Calculated properties

formula  symmetry  case  theory  phonon-limited temperature coefficient of resistivity α (300 K) [% per K]
cubic O₆ReTc  Fm-3m  spin-orbit: if heavy  Ziman's formula (on r2SCAN's electron-phonon coupling, with PBEsol's spin-orbit correction)  0.530
Ta5N6  P63/mcm  -  Ziman's formula (on r2SCAN's electron-phonon coupling, with PBEsol's spin-orbit correction)  0.402
rhombohedral C₂HfZr  R-3m  spin-orbit: if heavy  Ziman's formula (on r2SCAN's electron-phonon coupling, with PBEsol's spin-orbit correction)  0.508
Hf2ZrB4C  R-3m  spin-orbit: if heavy  Ziman's formula (on r2SCAN's electron-phonon coupling, with PBEsol's spin-orbit correction)  0.510